DFT results

1. ScCoP (P2_1/m): r2SCAN Fermi-level DOS projected onto Sc 3d orbitals (per eV per Sc atom) 0.33, Fermi-level DOS projected onto Co 3d orbitals (per eV per Co atom) 0.64, Fermi-level DOS projected onto P 3p orbitals (per eV per P atom) 0.11
2. Y2Rh2Ag (P4/mbm): r2SCAN Fermi-level DOS projected onto Y 4d orbitals (per eV per Y atom) 0.49, Fermi-level DOS projected onto Rh 4d orbitals (per eV per Rh atom) 0.43, Fermi-level DOS projected onto Ag 4d orbitals (per eV per Ag atom) 0.066
3. SrAg3Ge2 (C2/m): r2SCAN Fermi-level DOS projected onto Sr 4d orbitals (per eV per Sr atom) 0.45, Fermi-level DOS projected onto Ag 4d orbitals (per eV per Ag atom) 0.11, Fermi-level DOS projected onto Ge 4s orbitals (per eV per Ge atom) 0.037, Fermi-level DOS projected onto Ge 4p orbitals (per eV per Ge atom) 0.83
4. Zn2RhO4 (P4_122): r2SCAN Fermi-level DOS projected onto Zn 3d orbitals (per eV per Zn atom) 0.027, Fermi-level DOS projected onto Rh 4d orbitals (per eV per Rh atom) 0.57, Fermi-level DOS projected onto O 2p orbitals (per eV per O atom) 0.12
5. Zr4Cu3P8 (P-4m2): r2SCAN Fermi-level DOS projected onto Zr 4d orbitals (per eV per Zr atom) 0.48, Fermi-level DOS projected onto Cu 3d orbitals (per eV per Cu atom) 0.062, Fermi-level DOS projected onto P 3p orbitals (per eV per P atom) 0.14
6. TiNbAu (P2_1/m): r2SCAN Fermi-level DOS projected onto Ti 3d orbitals (per eV per Ti atom) 1.03, Fermi-level DOS projected onto Nb 4d orbitals (per eV per Nb atom) 0.84, Fermi-level DOS projected onto Au 5d orbitals (per eV per Au atom) 0.12
7. Ac4Cu3GaO12 (Im-3m): r2SCAN Fermi-level DOS projected onto Cu 3d orbitals (per eV per Cu atom) 0.17, Fermi-level DOS projected onto Ga 4s orbitals (per eV per Ga atom) 0.013, Fermi-level DOS projected onto Ga 4p orbitals (per eV per Ga atom) 0.003, Fermi-level DOS projected onto Ac 6d orbitals (per eV per Ac atom) 0.001, Fermi-level DOS projected onto Ac 5f orbitals (per eV per Ac atom) 0.002, Fermi-level DOS projected onto O 2p orbitals (per eV per O atom) 0.10
8. Sc2TiAl3 (P6_3/mmc): r2SCAN Fermi-level DOS projected onto Sc 3d orbitals (per eV per Sc atom) 0.87, Fermi-level DOS projected onto Ti 3d orbitals (per eV per Ti atom) 1.66, Fermi-level DOS projected onto Al 3p orbitals (per eV per Al atom) 0.20